First-principles data

| Crystal | Symmetry | Case | Functional | Remark | Isotropic hyperfine coupling constant of ¹⁷⁷Hf [MHz] | b(¹⁷⁷Hf) in A∥ = a + 2b [MHz] |
|---|---|---|---|---|---|---|
| HfZrO4 | Pc | La on Zr's site, polar orthorhombic phase, Hf and Zr in alternate (001) planes, charge +2, spin 3/2, about C1 symmetry, nucleus: Hf with 7 O at 2.02 to 2.32 Å, 5.11 Å from the atom with the most spin | PBEsol on HSE06 geometries | a lower, rearranged state exists; the ground state is unsure; the defect's images may have set the spin's place; the isotropic part lacks core polarization | -5.57 | -0.30 |